formula; symmetry; system; theory; result
(10-10)-oriented Hf2Mn3Ge surface; P63/mmc; 12.8 Å slab; hybrid DFT (HSE06); net magnetization 1.42 μB/atom
(0 1 0)-oriented Y3Ag2Si4 surface; C2/m; 4.2 Å slab; DFT-PBEsol; density of electronic states g(E) within roughly 0.2 eV on either side of the Fermi level 0.645 states/eV per atom
(1 0 0)-oriented V4Co5 surface; I4/mmm; 7.6 Å slab; SevenNet-0 (machine-learned potential); specific surface energy 2.88 J/m^2
CoPt3Ni3; R3m; (11-20) surface, 6.6 Å film; DFT (r2SCAN); net magnetization 0.82 μB/atom